First-principles data

monoclinic MgAgGaSe$_{3}$ (Cm); PET-MAD-S 1.6+D3(BJ) (machine-learned potential); G$_{VRH}$: 16.86 GPa; Young's modulus (Voigt–Reuss–Hill average): 45.72 GPa; Hill-averaged Poisson ratio: 0.356
monoclinic Y$_{3}$LuSc$_{4}$In$_{2}$N$_{10}$ (C2); MACE-MPA-0 (machine-learned potential); G$_{VRH}$: 123.5 GPa; Young's modulus (Voigt–Reuss–Hill average): 300.8 GPa; largest normal-mode wavenumber at the simulation cell's Brillouin-zone center: 604.4 1/cm; ΔE$_{mix}$ vs. C2 Y$_{2}$Sc$_{2}$InN$_{5}$ and C2 Lu$_{2}$Sc$_{2}$InN$_{5}$: 5.013 meV atom⁻¹; Hill-averaged Poisson ratio: 0.218; isotropic aggregate V$_{P}$: 7.339 km s⁻¹
K2HfZrO6 (Cm); DFT (r2SCAN); G$_{VRH}$: 47.26 GPa; Young's modulus (Voigt–Reuss–Hill average): 124.1 GPa; ΔE$_{mix}$ vs. C2/m KHfO$_{3}$ and C2/m KZrO$_{3}$: -0.050 meV atom⁻¹; Hill-averaged Poisson ratio: 0.313; isotropic aggregate V$_{P}$: 5.805 km s⁻¹; v$_{t}$ (polycrystal): 3.031 km s⁻¹
tetragonal ZnGa$_{2}$Po$_{4}$ (I-42m); PET-MAD-S 1.6 (machine-learned potential); G$_{VRH}$: 17.75 GPa; Young's modulus (Voigt–Reuss–Hill average): 45.08 GPa; C11: 49.19 GPa; C12: 27.51 GPa; C13: 24.08 GPa; C33: 44.70 GPa
orthorhombic BaSr$_{7}$Pd$_{2}$Au$_{6}$ (Fmm2); MACE-MPA-0 (machine-learned potential); G$_{VRH}$: 16.89 GPa; Young's modulus (Voigt–Reuss–Hill average): 43.65 GPa; largest normal-mode wavenumber at the simulation cell's Brillouin-zone center: 115.2 1/cm; ΔE$_{mix}$ vs. Pmm2 Sr$_{4}$PdAu$_{3}$ and Pmm2 Ba$_{4}$PdAu$_{3}$: 2.817 meV atom⁻¹; Hill-averaged Poisson ratio: 0.292; isotropic aggregate V$_{P}$: 2.798 km s⁻¹
triclinic YSe$_{2}$ (P-1); DFT (PBEsol); G$_{VRH}$: 23.36 GPa; Young's modulus (Voigt–Reuss–Hill average): 62.39 GPa; Hill-averaged Poisson ratio: 0.336; isotropic aggregate V$_{P}$: 4.205 km s⁻¹; v$_{t}$ (polycrystal): 2.092 km s⁻¹; Debye characteristic temperature from elastic data: 237.2 K
PtNi2Cu3 (P-6m2); EAM (force field); G$_{VRH}$: 50.71 GPa; Young's modulus (Voigt–Reuss–Hill average): 135.7 GPa; C11: 232.4 GPa; C12: 132.5 GPa; C13: 76.74 GPa; C33: 229.2 GPa
tetragonal ordered InP$_{0.5}$Sb$_{0.5}$ (I-42d); DFT (PBEsol); G$_{VRH}$: 25.56 GPa; Young's modulus (Voigt–Reuss–Hill average): 66.03 GPa; C11: 75.82 GPa; C12: 41.19 GPa; C13: 41.82 GPa; C33: 74.22 GPa